Q: What does LDA give for AlB2-type ZrB2 in P6/mmm, hexagonal (remark: doubtful: it includes the strain energy of another functional's geometry)?
A: The formation energy is -1.08 eV/atom.
Measurements on it find a formation enthalpy of -326.6 kJ/mol (AlB2 type (C32)).

Task: estimate the PET-OMat-S (machine-learned potential) result for a neutral native Pt interstitial (Pt_i) in moncheite (PtTe2) (27-atom cell, Te-rich).
Answer: formation energy 2.29 eV

Task: estimate the PET-OMat-S (machine-learned potential) result for the PdCo2(001) surface in Immm, orthorhombic (11.9 Å film).
Answer: surface energy 2.51 J/m2

Q: What does PBE give for the Ga3PSb2(010) surface in Imm2, orthorhombic (12.7 Å film)?
A: The ionization potential is 4.51 eV.

Task: estimate the r2SCAN result for N substituting for O (6-fold site) in EuTiO3 in I4/mcm (16.7% N).
Answer: density of states within about 0.4 eV of the Fermi level 0.506 states/eV per atom, spin polarisation near the Fermi level 99.54 %, net spin moment of the cell 13 μB and largest spin moment on one atom 6.227 μB

Q: What does PET-OMAD-S (machine-learned potential) give for a neutral N vacancy (V_N) in Zr2HfCN2 in Immm, orthorhombic (30-atom cell, from the pure elements)?
A: The formation energy is 3.67 eV.

Task: estimate the PET-OMat-S (machine-learned potential) result for Mo2W3Hf3N8 in Pm, monoclinic.
Answer: transverse speed of sound in a polycrystal 3.784 km/s and elastic Debye temperature 565.7 K

Task: estimate the LDA result for a two-dimensional crystal of TiTeSe.
Answer: density of states within about 0.4 eV of the Fermi level 0.447 states/eV per atom

Task: estimate the LDA result for a sheet of BiSb3Se6.
Answer: calculated band gap 0.50 eV

Q: What does r2SCAN give for Sn incorporated on the Al sublattice (Sn_Al) (next to 6 Al and 6 Ti) in AlNbTiC in P-6m2, hexagonal (25% Sn)?
A: The density of states within about 0.4 eV of the Fermi level is 0.342 states/eV per atom.

Q: What does r2SCAN give for Al3Ga2InAs2P4 in P1, triclinic?
A: The calculated band gap is 1.71 eV.

Q: What does PBE give for Mg3As2P4 in P-43m?
A: The density of states within about 0.4 eV of the Fermi level is 0.291 states/eV per atom.

Task: estimate the HSE06@PBE result for the wurtzite ZnTe(10-10) surface (3.7 Å film).
Answer: ionization potential 5.84 eV
In the lab, ZnTe (cubic) shows an ionisation energy of 5.76 eV (298 K, photoelectric threshold).

Task: estimate the revPBE result for the (100) surface of rutile SnO2 in P42/mnm (9.5 Å film).
Answer: electron affinity 6.24 eV
Measurements on SnO2 (P42/mnm) find an electron affinity of 4.5 eV.

Task: estimate the r2SCAN result for the CoRuGeSi(100) surface in P2_1, monoclinic (4.6 Å film) (remark: doubtful).
Answer: work function 4.52 eV

Task: estimate the rev-vdW-DF2 result for Hf3S2Se2Te2 in C2/m, monoclinic.
Answer: density of states within about 0.2 eV of the Fermi level 0.171 states/eV per atom

Task: estimate the PBEsol result for the SnNi3(100) surface in Pmmn, orthorhombic (6.3 Å film).
Answer: work function 4.86 eV

Task: estimate the vdW-DF-C09 result for the InRbS2(110) surface in I-42d, tetragonal (10.4 Å film).
Answer: ionization potential 4.97 eV

Q: What does PBE give for Hf substituting for Ti (next to 6 N) in Ti3CN2 in P-3m1 (1 in 12)?
A: The density of states within about 0.4 eV of the Fermi level is 0.372 states/eV per atom.

Task: estimate the LDA result for the Ni3Te2(010) surface in P2_1/m, monoclinic (5.7 Å film).
Answer: work function 4.72 eV

Q: What does HSEsol give for HfO2 in P4_2/nmc, tetragonal?
A: The calculated band gap is 6.18 eV.
Experiment gives HfO2 (phase not stated) a band gap of 6.0 eV.

Q: What does PBE give for the SiGe(11-20) surface in R-3m, rhombohedral (3.9 Å film, hydrogen-capped) (remark: doubtful: it includes the strain energy of another functional's geometry)?
A: The surface energy relative to the bulk and H2 molecules is 0.217 J/m².

Q: What does PBE+D3(BJ) give for a two-dimensional crystal of Sn4S7Se in Pm, monoclinic (2 layers)?
A: The cleavage energy is 0.35 J/m2.

Q: What does LDA give for the GaLiO2(001) surface in P4_12_12, tetragonal (4.8 Å film)?
A: The ionization potential is 6.34 eV.

Q: What does RPBE+D3 give for the CaPbO2(100) surface in Pmma, orthorhombic (4.9 Å film)?
A: The electron affinity is 1.38 eV.

Task: estimate the MACE-MPA-0 (machine-learned potential) result for the scheelite NbLaO4(001) surface (5.9 Å film).
Answer: surface energy 0.65 J/m2

Task: estimate the WC result for the (010) surface of ZrTiNbN3 in Imm2 (4.4 Å film) (remark: doubtful: it includes the strain energy of another functional's geometry).
Answer: surface energy 1.63 J/m2

Q: What does PET-OMAD-S (machine-learned potential) give for Mo2WSi6 in C222, orthorhombic?
A: The lowest optical phonon at the zone centre (negative if imaginary) is 160.2 cm⁻¹.

Q: What does HSE06@PBE give for the CdTe(110) surface (9.2 Å film)?
A: The calculated band gap is 2.15 eV.
When bulk CdTe (cubic, F-43m) is measured, the band gap is 1.44 eV (direct).

Q: What does PET-OMAD-S (machine-learned potential) give for Ni3Al4 in C2/m?
A: The volume is 14.1 Å³/atom.

Q: What does PBE give for Al4PAs2Sb in P3m1, trigonal (remark: without LO-TO splitting)?
A: The highest zone-center phonon is 411 cm-1.

Task: estimate the r2SCAN result for Al incorporated on the Mg sublattice (Al_Mg) in Ga3Mg in P6_3/mmc, hexagonal (1 in 6).
Answer: lattice constant a 5.828 Å, mean distance from the doped site to its 12 nearest neighbours 2.902 Å and change in volume per atom -0.336 %